{"compound": "TiCl3", "system": "sheet", "method": "DFT-LDA", "WF [eV]": 5.26}
{"compound": "HfSe2Te2Zr", "system": "two-dimensional crystal", "method": "WC", "WF [eV]": 5.06}
{"compound": "SeTeW", "system": "two-dimensional crystal, uniaxially strained by +3% along a shortest lattice vector", "method": "vdW-DF2", "WF [eV]": 5.18}
{"compound": "MoO6W", "system": "two-dimensional crystal, in-plane ε_xx = ε_yy = -0.8%", "method": "DFT (PBEsol)", "remark": "doubtful", "WF [eV]": 8.71}